{"formula": "Ta5Mn4Fe", "sg": "P4/mmm", "case": "(110) surface, 8.6 Å film", "xc": "DFT (PBEsol)", "γ_surf [J/m²]": 3.06}
{"formula": "(100) Zn2Sn2GeO8 surface", "sg": "No. 12", "case": "5.2 Å thick film", "xc": "DFT (PBEsol)", "electron affinity (EA) [eV]": 4.96}
{"formula": "ordered Nb0.6Ta0.4N", "sg": "No. 8", "xc": "DFT (PBEsol)", "ΔE_f [eV atom⁻¹]": -1.35}
{"formula": "TiSe", "sg": "P-6m2", "xc": "optB86b-vdW", "electronic density of states near the Fermi level (within about 0.2 eV) [states/eV per atom]": 0.230, "average Fermi velocity [10⁵ m/s]": 2.138}